Simulation summary

transition-state theory on optB88-vdW//r²SCAN+rVV10 predicts that bis(ethylcyclopentadienyl)ruthenium adsorbed on amorphous Al$_2$O$_3$ with 7.2 OH per 100 Å² of surface (surface cell area 1.11 nm²) (remark: not checked against measurements; includes a surface proton's move; one patch of a glass that a learned potential made; the slab has a lower form) has a Arrhenius activation energy of molecular desorption (250 °C) of 1.23 eV, a log10 of the rate constant of molecular desorption in s⁻¹ (150 °C) of 3.2, a log10 of the rate constant of molecular desorption in s⁻¹ (250 °C) of 6.0, a log10 of the rate constant of molecular desorption in s⁻¹ (350 °C) of 7.9 and a log10 of the rate constant of molecular desorption in s⁻¹ (450 °C) of 9.2.

PBE0-D3(BJ)//ωB97X-D3(BJ) predicts that the loss of H⁻ from MoH(CO)₅ on gas-phase electron attachment to leave neutral Mo(CO)₅ (remark: not checked against measurements) has a thermochemical threshold energy at 0 K of 0.91 eV.

harmonic transition-state theory on RPBE//rev-vdW-DF2 predicts that C$_6$H$_6$* → cyclo[CCHCHCHCHCH]* + H* on the Ir(211) surface has a log10 of the forward rate constant in s⁻¹ (200 °C) of -1.7, a log10 of the forward rate constant in s⁻¹ (300 °C) of 0.9, a log10 of the forward rate constant in s⁻¹ (400 °C) of 2.8, a log10 of the backward rate constant in s⁻¹ (300 °C, per site at unit coverages) of 3.7 and a log10 of the reaction probability per collision from the gas (300 °C) of -7.2.

DFT (r2SCAN) gives CsCl-structured RuAl(110) on both sides of 7.9 Cl atoms per square nanometre (listed in order from bottom to top, close-packed rows aligned in plane) (remark: an idealized interface) a net Bader charge per area of the Cl of -5.1 e/nm².